Simulation summary

Within DFT (r2SCAN), Pd16B3 [C2/c, no. 15] is found to have an enthalpy of formation of -0.22 eV atom⁻¹.

Within DFT (r2SCAN), HeCa3Al2O6 [I4/mmm, no. 139] is found to have an enthalpy of formation of -2.91 eV atom⁻¹.

Zr7BiSr8O24 [P-1, no. 2] was studied in r²SCAN0, where its enthalpy of formation equals -3.40 eV atom⁻¹.

MgSb4Te7 [P-3m1, no. 164] was studied in vdW-DF3-opt2, where its enthalpy of formation equals -0.23 eV atom⁻¹.

mitrofanovite Pt3Te4 [R-3m] was studied in rev-vdW-DF2, where its enthalpy of formation equals -0.36 eV atom⁻¹.

Zn5Mo [Cmmm, no. 65] was studied in DFT (r2SCAN), where its enthalpy of formation equals 0.00 eV atom⁻¹.

Within r²SCAN+rVV10, Ag18Bi5AuSe18 [P1] is found to have an enthalpy of formation of -0.16 eV atom⁻¹.

Au2Se3O10 [Cmc21, no. 36] was studied in r²SCAN+rVV10, where its enthalpy of formation equals -0.53 eV atom⁻¹.

Within hybrid DFT (HSE06), Ag2HgSiSe3S [Cm] is found to have an enthalpy of formation of -0.38 eV atom⁻¹.

HfMnF6 [Fm-3m, no. 225] was studied in r²SCAN+U, where its enthalpy of formation equals -3.67 eV atom⁻¹.

Within r²SCAN+D4, BiTiH [P4/nmm, no. 129] is found to have an enthalpy of formation of -0.39 eV atom⁻¹.

Within DFT (r2SCAN), SnZnRb2Se4 [I-4, no. 82] is found to have an enthalpy of formation of -1.00 eV atom⁻¹.

Ti2VO4 [C2/m] was studied in r²SCAN+U, where its enthalpy of formation equals -2.73 eV atom⁻¹.

Within r²SCAN+rVV10, In2Cr3O8 [C2/m] is found to have an enthalpy of formation of -2.19 eV atom⁻¹.

Within DFT (r2SCAN), TlPdDy [P-62m, no. 189] is found to have an enthalpy of formation of -0.74 eV atom⁻¹.

Within DFT (r2SCAN), MoTi [Cmmm, no. 65] is found to have an enthalpy of formation of -0.06 eV atom⁻¹.

Within DFT (r2SCAN), Pd5PbSe2 [I4/mmm] is found to have an enthalpy of formation of -0.32 eV atom⁻¹.

Within r²SCAN+rVV10, In31PtTe16Se32 [Cm, no. 8] is found to have an enthalpy of formation of -0.55 eV atom⁻¹.

GdSeO3Cl [Pnma, no. 62] was studied in DFT (r2SCAN), where its enthalpy of formation equals -2.19 eV atom⁻¹.

Y2O2Se [P-3m1, no. 164] was studied in DFT (r2SCAN), where its enthalpy of formation equals -3.42 eV atom⁻¹.

Nb5Si4 [Pnma, no. 62] was studied in DFT (r2SCAN), where its enthalpy of formation equals -0.65 eV atom⁻¹.

Within hybrid DFT (HSE06), GaZn2KTe4 [I-42m, no. 121] is found to have an enthalpy of formation of -0.58 eV atom⁻¹.

Within r²SCAN+rVV10, AuTeO3Br [P-1, no. 2] is found to have an enthalpy of formation of -0.62 eV atom⁻¹.

Within DFT (r2SCAN), ScGe3 [Cmcm, no. 63] is found to have an enthalpy of formation of -0.38 eV atom⁻¹.